Task: estimate the hybrid DFT (HSE06) result for a Co interstitial (Co(i)) in silicon carbodiimide nitride in Aea2, #41 (remark: a lower state may be missing; the carriers may be the host's own; a charge may not be stable; this method missed its lab check).
Answer: lowest charge state that is stable -3 e

Q: What does hybrid DFT (HSE06) give for C on O's site with added H near the interface of amorphous HfO2 on amorphous InGaZnO4 (0.9 Å into the amorphous InGaZnO4 from interface 1) (remark: one site in one model; this method missed its lab check)?
A: The isotropic In-115 hyperfine coupling constant of the atom with the largest spin density, charge state +4 is 6275.2 MHz.

Task: estimate the r2SCAN+rVV10 result for PH3 on AlN(10-10) where each outermost Al holds one OH and each outermost N holds one H (molecular adsorbate, areal density 1.08 nm⁻²) (remark: the surface is metastable, as it has a lower form).
Answer: adsorbate net charge from Bader analysis 0.02 e and adsorption-induced vacuum level shift -0.15 eV

Task: estimate the ωB97M-V//r2SCAN+rVV10 result for the etch step SF4(g) → F (on 1 Ti) + SF3 (on 1 O), with the surface's Ti-O parted (SF4 breaking its S-F bond) on adsorbate-free anatase TiO2(001) (1.28 nm² supercell) (remark: not checked against measurements; the surface is metastable, as it has a lower form).
Answer: reaction energy with the separated reactants as the zero of energy -2.38 eV

Q: What does rev-vdW-DF2 give for H2 adsorbed on Al/Ir-terminated IrAl(110) precovered with 4.9 I per nm² (1.02 nm² cell) (remark: it may split as it lands)?
A: The q_ads (Bader) is -0.02 e, the ΔWF on adsorption is 0.00 eV and the highest harmonic vibrational frequency of the adsorbate is 4250 cm⁻¹.

Q: What does rev-vdW-DF2 give for PtO(cod) adsorbed on Pt(111) (cod: 1,5-cyclooctadiene)?
A: The nearest-neighbour distance from adsorbate Pt to surface Pt is 2.60 Å, the d_min(O–Pt), adsorbate O to surface Pt is 2.08 Å, the maximum Pt-C bond length within the adsorbate is 2.21 Å, the d_max(C-C) within the adsorbate is 1.54 Å and the Pt–O bond length in the adsorbate is 2.03 Å.

Q: What does DFT-PBEsol give for interstitial N diffusion in rutile stannic oxide (path: the lowest for long-range travel along one line, charge +3) (remark: not checked against measurements)?
A: The migration energy is 0.59 eV, the ΔVm (> 0 if the migration barrier rises under compression) is -2.9 Å³, the biaxial strain sensitivity of the activation energy for migration, (001) plane, tension positive is 38 meV/%, the (∂Em/∂ε)_min over orientations, uniaxial stress along [100], tension positive is -17 meV/% and the largest (most positive) strain coefficient of the migration energy among orientations, under uniaxial tension along [100] is 32 meV/%.

Q: What does PBEsol ΔSCF on r2SCAN geometries give for a Ta atom (bonded to 6 O at 1.87 to 2.18 Å; bonded to the added O; 3.2 Å into the amorphous Ta2O5 from the electrode's outer plane) at interstitial O (1.8 Å into the amorphous Ta2O5 from the electrode's outer plane) in a stack of amorphous Ta2O5 layer between (001)-oriented TiN electrodes with an additional 5.2 oxygen atoms per square nanometre (remark: atoms' shifts narrowly missed their lab check; one small model of the interface; includes a wider rearrangement of the stack; a final state screened by an electron from the metal, up to 1 eV under the poorly screened one; the oxide's binding energies are probably too high)?
A: The Ta 4f core-level shift relative to the free TaF5 molecule (solid BE from EF, molecular BE from E_vac) is -10.06 eV.

Q: What does binary-encounter-Bethe (BEB) theory on Hartree-Fock orbitals with an ωB97M-V threshold give for gaseous Mn(EtCp)(OH) (name: (ethylcyclopentadienyl)(hydroxo)manganese) (remark: not checked against measurements; its ionization threshold is unsure)?
A: The total electron impact ionisation cross-section at 50 eV is 18.8 Å², the total electron impact ionisation cross-section at 70 eV is 20.3 Å², the total electron impact ionisation cross-section at 100 eV is 20.1 Å², the total electron impact ionisation cross-section at 200 eV is 16.4 Å², the total electron impact ionisation cross-section at 500 eV is 9.93 Å² and the total electron impact ionisation cross-section at 1000 eV is 6.10 Å².

Task: estimate the DFT-PBEsol result for Sn on the Si site at the (011) twin boundary in MnP-type NiSi (solute coverage of one atom per 0.66 nm²) (remark: not checked against measurements).
Answer: minimum segregation energy over all sites, relative to a substitutional site in bulk NiSi (negative if bound) -0.12 eV

Q: What does CCSD(T)//ωB97X-D3(BJ) give for the Fe(CO)3⁻ + H2O channel of dissociative attachment to Fe(CO)3(OH2) in the gas phase (remark: not checked against measurements; some of this molecule's thresholds have a large triples correction; spin-contaminated; a ground state's spin is unsure)?
A: The minimum energy thermochemically required for the reaction at 0 K is -0.85 eV.

Q: What does optB88-vdW//rev-vdW-DF2 give for the splitting of adsorbed SiH2I2 into adsorbed SiH2I and one I adatom on the Si-terminated (112) face of tetragonal MoSi2 precovered with iodine at an areal density of 5.6 atoms/nm² (supercell area of 1.24 nm²) (remark: the same calculation in rev-vdW-DF2 missed its lab check on clean surfaces' barriers; the surface itself rearranges; the layer rearranges into a higher form than its reference, and a lower one may exist; an adsorbed state may be short-lived; the barrier may be far too high, as the path may not begin at the reactant's lowest pose; the search may have missed a lower arrangement of the layer)?
A: The reverse activation barrier from the separately adsorbed products is 0.88 eV.

Q: What does r2SCAN+rVV10 give for initially bare Si(100), with buckled dimers (p(2×2)), after adsorbing 1.7 N per nm² (1.18 nm² cell) (remark: a rebuilt layer, which a real surface needn't reach; this method missed its lab check on level shifts)?
A: The vacuum level shift relative to the unmodified surface, referenced to the electrostatic potential deep in the slab is -0.10 eV.

Task: estimate the r2SCAN ΔSCF on r2SCAN+rVV10 geometries result for a Cl atom (bonded to 3 Co of the surface; one of 2 alike) of reacted WCl6 (split into Cl4W (on Co) and 2 × Cl (on Co)) on uncovered (0001) face of cobalt (adsorbate coverage of 1.19 per nm²) (remark: its lab check passed, but had no case like this; other products may be lower).
Answer: BE(Cl 2p3/2) relative to the Fermi edge with single-line experimental calibration 198.56 eV

Q: What does rev-vdW-DF2 with HSE06 band edges give for substitutional Re on the Al site (Re(Al)) in ordered Sc0.125Al0.875N in Cm, #8 (alloy with ordered site occupancy, 2a crystallographic site with 4 adjacent nitrogen atoms, 1.91 Å away on average, μi set to the energy per atom of each pure element) (remark: not checked against measurements)?
A: The defect formation energy at mid-gap is 5.95 eV and the preferred defect charge q with the electron chemical potential at mid-gap is 1 e.

Task: estimate the ωB97M-V//ωB97X-D3(BJ) result for the gas-phase protolysis Rh(NH2)2Cl + NH3 → Rh(NH2)3 + HCl (remark: this method missed its lab check on transition metals' reaction enthalpies).
Answer: molar reaction enthalpy ΔrH at T = 298 K 54.7 kJ/mol, molar Gibbs energy change on reaction at 100 °C and a pressure of 1 bar 61.7 kJ/mol, molar Gibbs energy change on reaction at 200 °C and a pressure of 1 bar 63.1 kJ/mol, molar Gibbs energy change on reaction at 300 °C and a pressure of 1 bar 64.3 kJ/mol and molar Gibbs energy change on reaction at 400 °C and a pressure of 1 bar 65.3 kJ/mol